First-principles data

With r2SCAN, we obtain for Nb11Ti (Cmmm, No. 65) a nearest neighbours (Nb–Nb) of 2.83 Å and a nearest neighbours (Ti–Nb) of 2.87 Å.